We ran r2SCAN on Si (Fd-3m) with V on 3.12% of the Si sites (1.5×10²¹ cm⁻³) (periodic array of neutral dopants, at the undoped r2SCAN lattice, no spin-orbit coupling) (remark: not checked against measurements; its carriers are neither clearly free nor bound; the valence band edge is ill-defined) and found that its mean energy of the majority-spin V d level in the valence band above the valence band edge is -0.65 eV, its bottom of the majority-spin V d level in the valence band (above the valence band edge) is -1.67 eV, its upper edge of the majority-spin V d band in the valence band, relative to the VBM is -0.24 eV, its percentage filling of the majority-spin V-d level within the valence band is 99 % and its share on V of the majority-spin V d level in the valence band is 58 %.